Computed values

Task: estimate the transition-state theory on HSE06-D3(BJ)//r2SCAN+rVV10 result for the reaction C(CH3)3* → H* + CH2C(CH3)2(g) (β-hydride elimination; the group's β H atom goes to the Ga atom that bore the alkyl) at a threefold atom at the trench's edge and the dimer atom that it bears (Ga-C(CH3)3 and bare As) on β2 phase of the otherwise clean GaAs(001)-(2×4) surface (2.55 nm² supercell) (remark: not checked against measurements).
Answer: common logarithm of the reaction rate constant over the barrier (s⁻¹) at T = 400 °C 3.4, common logarithm of the reaction rate constant over the barrier (s⁻¹) at T = 550 °C 5.4 and common logarithm of the reaction rate constant over the barrier (s⁻¹) at T = 700 °C 6.8